DFT results

When Be2SrN2 (space group I4/mcm) is calculated with a search for surface states (r2SCAN) (remark: may differ on a face or cut of like energy), the calculated band gap narrowing due to unoccupied surface states is 1.83 eV, the calculated extension of filled surface states into the gap from the valence band edge is 0.00 eV and the calculated energy range of the band gap covered by surface states is 1.83 eV.

We ran DFT-r2SCAN on Cu_{i} in akimotoite (MgSiO3) (space group R-3) (remark: may include the filling of a band) and found that its interstitial copper binding energy is -8.16 eV.

We ran B3LYP on Al8Ga3BP12 (space group P1) and found that its calculated electronic band gap is 2.85 eV.

We ran DFT-r2SCAN on MgB4 (space group Pnma) and found that its K0 is 165 GPa.

When the (100) face of GaPd2Gd (space group Pnma) is calculated with DFT-r2SCAN, the γ_surf is 1.36 J/m2.

We ran r2SCAN+rVV10 on ordered GeTe0.875S0.125 (space group R3m) and found that its G is 27 GPa and its Young's modulus of elasticity is 65 GPa.

When Sc2Ge (space group Pnma) is calculated with r2SCAN+rVV10, the ρ is 4.52 g/cm³, the decomposition energy ΔEd (compound minus competing phases) is 80 meV per atom, the cohesion energy is 4.92 eV atom⁻¹ and the Fermi-level density of states is 0.45 per eV per atom.

We ran r2SCAN+rVV10 on the (100) face of Au3Yb (space group Pmmn) and found that its γ_surf is 1.17 J/m2.

We ran DFT-r2SCAN on Hf3Mn8Al (space group P3m1) and found that its G is 77 GPa and its Young's modulus of elasticity is 177 GPa.

We ran DFT-r2SCAN on TiO2-II (space group Pbcn) and found that its formation energy from the elements is -3.32 eV atom⁻¹. As measured, TiO2 (phase not stated) has a formation enthalpy of -944 kJ/mol (298 K).

We ran r2SCAN+U on Ba16LaMn7O32 (space group C2/m) and found that its G is 50 GPa and its Young's modulus of elasticity is 129 GPa.

When H_{i} in Ni4CuLa5Sr5O20 (space group P1) is calculated with DFT-r2SCAN, the interstitial hydrogen binding energy is 0.46 eV, the lattice volume expansion due to a single hydrogen interstitial is 7.8 Å3 and the change in total magnetization of the cell upon insertion of one H atom is 1 Bohr magnetons.